DFT results

Crystal & Symmetry & System & Method & Result \\
\hline
rhombohedral ScV(BO3)2 & R-3, No. 148 & temperature: 300 & Boltzmann equation in r²SCAN & average frequency-normalised phonon linewidth at 300 K (Boltzmann transport, r2SCAN) 0.85 %; off-diagonal share of the lattice thermal conductivity at 300 K from r2SCAN Boltzmann transport 1.84 % \\
Mn2FeAg3 & P4/nmm & - & DFT-r2SCAN & incompressibility 100 GPa \\